Q: What does PBEsol give for a neutral P-on-Sb antisite defect (P_Sb) in Al6P2As3Sb (P3m1, trigonal) (48-atom cell, from the pure elements)?
A: The formation energy is -1.22 eV.

Task: estimate the r²SCAN+D3(BJ) result for a neutral Ga-on-In antisite defect (Ga_In) (site 2 of 5) in In5Ga3P6As2 (Pm, monoclinic) (32-atom cell, from the pure elements).
Answer: formation energy -0.14 eV

Q: What does r²SCAN give for a neutral Al vacancy in Y3CuAl3Ge2 (P31m) (27-atom cell, from the pure elements)?
A: The formation energy is 1.51 eV.

Q: What does HSE06 give for a neutral Cu-on-Ga antisite in CuGaSi2O6 (R3) (40-atom cell, from the pure elements) (remark: doubtful: it includes the strain energy of another functional's geometry)?
A: The formation energy is 2.56 eV.

Task: estimate the PBEsol result for a neutral Sr-on-Bi antisite defect (Sr_Bi) in SrAuBiSe3 (P2_1/m, monoclinic) (24-atom cell, from the pure elements).
Answer: formation energy -2.48 eV

Task: estimate the PET-OMat-S (machine-learned potential) result for a neutral Co vacancy (site 5 of 6) in Co6NiGe4 (P3m1) (33-atom cell, from the pure elements).
Answer: formation energy -0.02 eV

Task: estimate the HSE06 result for a neutral O vacancy in Ba2CePtO6 (Fm-3m) (40-atom cell, from the pure elements) (remark: doubtful: it includes the strain energy of another functional's geometry).
Answer: formation energy 2.89 eV

Task: estimate the PBEsol result for a neutral vacant Co site (Va_Co) (site 11 of 11) in Co11Pd3Ni2 (Pm, monoclinic) (32-atom cell, from the pure elements).
Answer: formation energy 1.77 eV